Simulation summary

| crystal | space group | system | functional | remark | result |
|---|---|---|---|---|---|
| Y3ScIr4 | P4/mmm | (110) face, 4.6 Å film | DFT-HSE06 | doubtful | electronic DOS in a window of about ±0.2 eV centered on the Fermi energy 0.363 states/eV per atom |
| WRu2Al | Fm-3m | (110) face, 4.3 Å film | vdW-DF-cx | - | work function Φ 4.86 eV |
| Ta3MoN4 | P2/m | N-site As (As_{N}) (next to 1 Mo and 5 Ta), 1 in 16 | MS-PBEl | - | electronic DOS in a window of about ±0.4 eV centered on the Fermi energy 0.331 states/eV per atom |
| Co2GaGe2 | P-3m1 | (0001) face, 14.1 Å film | MACE-MPA-0 (machine-learned potential) | - | specific surface energy 0.98 J/m² |
| SrAgCu2Sb2 | P-3m1 | Sb-site Ga (Ga_{Sb}), 1 in 8 | r2SCAN+SOC | - | ΔE_sub 0.62 eV |
| Y2MnGa3 | P63/mmc | - | TM | doubtful: it includes the strain energy of another functional's geometry | enthalpy of formation -0.58 eV per atom |
| Ga7P6As | Cm | P-site Te (Te_{P}) (site 4 of 6), 1 in 12 | DFT-HSE06 | - | computed width of the largest electronic gap close to EF 1.895 eV; computed energy separation between the highest filled and lowest empty states 0.000 eV |
| orthorhombic MnNiGe | - | (010) face, 5.4 Å film | DFT-r2SCAN | - | mean NN distance 2.418 Å; height difference between the highest and lowest nuclei in the film 4.208 Å; min. internuclear distance 2.296 Å |
| t-HfO2 | - | (100) face, 5.3 Å film | DFT-PBEsol | doubtful: the cell's symmetry or starting geometry may have kept it from a lower structure | specific surface energy 1.90 J/m² |
| ZrPtIn5 | P4/mmm | In-site Pb (Pb_{In}) (11-fold site), 1 in 20 | DFT-r2SCAN | - | unit-cell edge length a 4.668 Å; c lattice constant 7.234 Å; average distance from the dopant site to its 11 nearest neighbors 3.184 Å; volumetric strain based on volume per atom 1.432 % |
| Ca2Zn3Ga4Sn | P-4m2 | neutral C interstitial, 30-atom cell | HSEsol | - | electronic DOS in a window of about ±0.4 eV centered on the Fermi energy 0.231 states/eV per atom |
| BaY2NiO5 | Immm | (100) surface, 5.6 Å film | DFT-r2SCAN | not the ground state | IP 3.77 eV |
| LuH2O2Cl | P2_1/m | (010) face, 6.9 Å film | DFT-PBEsol | - | IP 7.13 eV |
| Cs2MoF6 | P-3m1 | neutral Cs vacancy, 27-atom cell, from the pure elements | vdW-DF2 | doubtful: it includes the strain energy of another functional's geometry | ΔEf 4.51 eV |
| Zr4CoPt | I422 | (100) face, 13.0 Å film | DFT-r2SCAN | - | mean NN distance 2.652 Å; height difference between the highest and lowest nuclei in the film 11.59 Å; min. internuclear distance 2.460 Å |
| 2H-MoTe2 | P63/mmc | Ir substituting for Mo, 1 in 8 | r2SCAN+rVV10 | - | unit-cell edge length a 3.556 Å; c lattice constant 14.16 Å; average distance from the dopant site to its 6 nearest neighbors 2.699 Å; volumetric strain based on volume per atom 0.634 % |